Computed values

Within DFT (r2SCAN), a (001)-oriented SrIrSi surface in P2₁3, No. 198 (6.4 Å film) is found to have a work function of 3.3 eV.

Within DFT-PBEsol, a (010)-oriented SrAu₂AgGe surface in Imm2, No. 44 (9.0 Å film) is found to have a work function of 3.7 eV.

Within DFT (r2SCAN), a (100)-oriented LaPdAgSn₂ surface in P4/nmm, No. 129 (9.1 Å film) is found to have a work function of 4.1 eV.

a (101̄0)-oriented La₆In₂Al surface in P6̄2m, No. 189 (14.6 Å film) was studied in HSE12s, where its work function equals 2.7 eV.

Within DFT-PBEsol, a (010)-oriented TeSe surface in P2₁2₁2₁, No. 19 (16.4 Å film) is found to have a work function of 4.9 eV.

The (110) surface of Sc2ZnAl in P4/mmm (9.3 Å film) was studied in mBEEF, where its work function equals 3.9 eV.

a (112̄0)-oriented V₄GeSiN₂ surface in P6̄m2, No. 187 (4.4 Å film) was studied in DFT (LDA), where its work function equals 4.3 eV.

a (110)-oriented FeRhCoGa surface in F4̄3m, No. 216 (6.2 Å film) was studied in DFT-PBEsol, where its work function equals 4.8 eV.